Simulation summary

According to HSE06, Cd2Ag4SiGeS4Se4 (Amm2, #38) has a ΔE_mix vs. Fmm2 Ag2CdSiS2Se2 and Fmm2 Ag2CdGeS2Se2 of 0.738 meV/atom.